First-principles data

r2SCAN meta-GGA gives Mnᵢ in B3 AlP a distance from the Mn atom to its nearest neighbour, P (charge +2) of 2.39 Å and a distance from the Mn atom to its nearest neighbour, P (charge +1) of 2.35 Å.
DD-RSH-CAM predicts that Mn_{In} in Al3 In1 P4 (space group P4̄3m, cubic) (ordered phase of the alloy) has a distance from the Mn atom to its nearest neighbour, P (charge +1) of 2.46 Å, a displacement of the Mn atom from the lattice site (charge +1) of 0.02 Å, a distance from the Mn atom to its nearest neighbour, P (charge 0) of 2.48 Å, a displacement of the Mn atom from the lattice site (charge 0) of 0.00 Å, a distance from the Mn atom to its nearest neighbour, P (charge -1) of 2.49 Å and a displacement of the Mn atom from the lattice site (charge -1) of 0.00 Å.